{"formula": "Nd3ScBi5", "sg": "P63/mcm, no. 193", "case": "(21-30) facet", "xc": "r2SCAN+rVV10", "surface formation energy [J/m^2]": 0.8}
{"formula": "HfTiO4", "sg": "P2/c, no. 13", "case": "(111) facet", "xc": "r²SCAN", "surface formation energy [J/m^2]": 1.3}
{"formula": "MgSn3Ge4Te8", "sg": "R3m, no. 160", "case": "(12-32) facet", "xc": "r2SCAN+rVV10", "surface formation energy [J/m^2]": 0.4}
{"formula": "Gd2Mn2Ni5Cu3", "sg": "Cmcm, no. 63", "case": "(010) facet", "xc": "r²SCAN", "surface formation energy [J/m^2]": 1.7}
{"formula": "TiNb3Te3I5", "sg": "Cm, no. 8", "case": "(201) facet", "xc": "r2SCAN+rVV10", "remark": "may be polar", "surface formation energy [J/m^2]": 0.4}
{"formula": "MgPdSn", "sg": "Pnma", "case": "(102) surface", "xc": "r²SCAN", "surface formation energy [J/m^2]": 1.0}
{"formula": "Ca3HfAs2F4", "sg": "P-3m1, no. 164", "case": "(0001) facet", "xc": "r²SCAN", "surface formation energy [J/m^2]": 0.5}
{"formula": "Tc4C", "sg": "R-3m, no. 166", "case": "(0001) facet", "xc": "r²SCAN", "surface formation energy [J/m^2]": 2.7}
{"formula": "TmFe4Si2", "sg": "Pnnm, no. 58", "case": "(130) facet", "xc": "r²SCAN", "surface formation energy [J/m^2]": 2.0}
{"formula": "GeSi2O6", "sg": "C2", "case": "(001) surface", "xc": "r²SCAN", "surface formation energy [J/m^2]": 0.6}
{"formula": "CuSi2P3", "sg": "Cc", "case": "(13-3) surface", "xc": "r²SCAN", "surface formation energy [J/m^2]": 1.0}
{"formula": "CdZnIn4Sn2As8", "sg": "P-4, no. 81", "case": "(001) facet", "xc": "r2SCAN+rVV10", "surface formation energy [J/m^2]": 0.8}
{"formula": "HgCdZn2S4", "sg": "I-42m", "case": "(102) surface", "xc": "r²SCAN", "surface formation energy [J/m^2]": 0.4}
{"formula": "YScN2", "sg": "R-3m, no. 166", "case": "(10-14) facet", "xc": "r²SCAN", "surface formation energy [J/m^2]": 1.2}
{"formula": "(BF3)(SeOF2)(CF4)2", "sg": "P1, no. 1", "case": "(1-21) facet", "xc": "r2SCAN+D4", "surface formation energy [J/m^2]": 0.1}
{"formula": "CuGaGeSiAs2P2", "sg": "P1, no. 1", "case": "(102) facet", "xc": "r²SCAN", "remark": "may be polar", "surface formation energy [J/m^2]": 0.9}